DFT results

Q: What does HSE06 on r2SCAN geometries give for a Ga atom (bonded to 4 O; 3.91 Å from the defect) at an O vacancy holding one H (charge -1; as H on metal; the missing O was bonded to 2 In, 1 Ga and 1 Zn; nearest metals Zn at 1.8 Å, Ga at 1.9 Å, In at 2.0 Å, In at 2.6 Å and In at 3.8 Å) in amorphous InGaZnO4 of low density (5.24 g/cm³) (remark: such values missed their lab check; a learned potential made the glass; it may ionize in a larger cell; metals trap two of the electrons, and in HSE06 such forms are almost never as stable as charge +1)?
A: The C_Q (e²qQ/h) of ⁷¹Ga is -12.4 MHz.